Calculated properties

r2SCAN meta-GGA gives Cu₃Sn₃S₈ (copper tin sulfide) (space group R3̄m) a plasma frequency of 0.93 eV, a rms Fermi velocity of 1.52 ×10⁵ m/s, a resistivity times mean free path of 102 ×10⁻¹⁶ Ω m², a lowest plasma frequency of 0.83 eV, a highest plasma frequency of 0.97 eV and a resistivity times mean free path along best axis of 90.2 ×10⁻¹⁶ Ω m².
r2SCAN meta-GGA predicts that KInCr₂O₈ (potassium indium chromium oxide) (space group R3̄) has an energy above hull of 0.0 meV/atom, a cohesive energy of 4.67 eV/atom and a density of 3.73 g/cm³.
r2SCAN+rVV10 gives K3Cr2HfSe6 (space group C2/m) a nearest neighbours (Cr–Se) of 2.62 Å, a nearest neighbours (Hf–Se) of 2.67 Å and a nearest neighbours (K–Se) of 3.20 Å.
r2SCAN+rVV10 shifted to the HSE06 gap predicts that LiHBrCl (space group Cm) has a refractive index at 589 nm (along b) of 1.60, a refractive index at 589 nm (nearly perpendicular to the bc plane) of 1.61 and a refractive index at 589 nm (at 4° from c) of 1.79.
GW (G0W0@r2SCAN) gives HoWO₄Cl (space group C2/m) (remark: 4f levels left out) a calculated least direct gap of 6.44 eV, a quasiparticle weight at valence top of 0.80, a quasiparticle weight at conduction bottom of 0.82, a calculated band gap with spin-orbit coupling of 6.06 eV and a calculated least direct gap with spin-orbit coupling of 6.39 eV.
r2SCAN+rVV10 gives NbVSe₄ (niobium vanadium selenide) (space group P2/m) a mean Bader charge (Nb) of 1.68 e, a mean Bader charge (V) of 1.37 e and a mean Bader charge (Se) of -0.76 e.
r2SCAN+U predicts that Tl₃Mo₁₀O₃₀ (thallium molybdenum oxide) (space group C2/m) has a magnetic moment of 0.02 μB/atom.
r2SCAN meta-GGA gives Pd₈Sb₂Te (space group C2/m) a plasma frequency of 3.73 eV, a rms Fermi velocity of 4.83 ×10⁵ m/s, a resistivity times mean free path of 18.6 ×10⁻¹⁶ Ω m², a lowest plasma frequency of 2.82 eV, a highest plasma frequency of 4.17 eV and a resistivity times mean free path along best axis of 14.8 ×10⁻¹⁶ Ω m².